- α-cristobalite SiO2(101) with 4.9 single silanols per nm², reaction O-Sn(iPr)(NMe2)2* + NH3 → O-Sn(iPr)(NH2)(NMe2)* + HNMe2 (co-reactant's ligand exchange; following O-H* + Sn(iPr)(NMe2)3 → O-Sn(iPr)(NMe2)2* + HNMe2; the grafted Sn is bonded to one O of the surface), 1.63 nm² cell: r2SCAN+rVV10 change in the cell's outward dipole (after the step, with any gaseous product gone, from the surface before the step) -0.25 e Å
- Si0.5Ge0.5(100)-(2×1), with one H on each dimer atom, etch step (*GeH)(*Si)2SiH + HCl(g) → (*Si)2SiHCl + *GeH2 (HCl breaking the Si-Ge dimer bond), at the Si that starts bonded to H at 1.49, Si at 2.35, Si at 2.36 and Ge at 2.46 Å, whose 2.46 Å bond breaks, 1.22 nm² cell: r2SCAN+rVV10 (remark: one random arrangement of the alloy) change in the cell's outward dipole (after the step, with any gaseous product gone, from the surface before the step) -0.11 e Å